Computed values

Within r2SCAN+rVV10, Bi₂CaSe₄ [R-3m, #166] is found to have a theoretical minimum direct band gap with spin-orbit coupling of 0.39 eV.
PbSe2 [Pa-3] was studied in r2SCAN+rVV10, where its theoretical minimum direct band gap with spin-orbit coupling equals 0.10 eV.
Pb3Ga3SbSi2O14 [P321] was studied in r²SCAN, where its theoretical minimum direct band gap with spin-orbit coupling equals 3.38 eV.
Within r²SCAN, LiO₆Sr₃Ta [R-3c, #167] is found to have a theoretical minimum direct band gap with spin-orbit coupling of 4.34 eV.